Calculated properties

GaAlIn2S4 (#5), C2 atomic arrangement with 33% mixed pairs | MS-B86bl (remark: doubtful: it includes the strain energy of another functional's geometry) | energy relative to the C2 order with 100% unlike pairs -0.974 meV/atom
YLaSi2O7 (#15), C2 atomic arrangement with 33% mixed pairs | WC (remark: doubtful: it includes the strain energy of another functional's geometry) | energy relative to the C2 order with 100% unlike pairs 23.64 meV/atom
Sn2SSeTe2 (C2), C2 order with 50% unlike pairs | DFT-LDA (remark: doubtful: it includes the strain energy of another functional's geometry) | energy relative to the C2 order with 100% unlike pairs -5.953 meV/atom
GaAlK2Se4 (#5), C2 atomic arrangement with 33% mixed pairs | PET-OMAD-S (machine-learned potential) | energy relative to the C2 order with 100% unlike pairs -0.028 meV/atom
ScInGe2O7 (#5), C2 atomic arrangement with 33% mixed pairs | DFT (PBEsol) | energy relative to the C2 order with 100% unlike pairs 0.903 meV/atom
AlAgSiTe2Se2 (#5), C2 atomic arrangement with 33% mixed pairs | r2SCANh (remark: doubtful: it includes the strain energy of another functional's geometry) | energy relative to the C2 order with 100% unlike pairs 25.77 meV/atom